Calculated properties

At the MACE-MPA-0 (machine-learned potential) level, a titanium-on-tantalum substitution (Ti_Ta) (site 1 of 2) in 1T'-tantalum(IV) telluride (C2/m) (1 in 9) (remark: doubtful: it includes the strain energy of another functional's geometry) shows a substitution energy of -0.79 eV.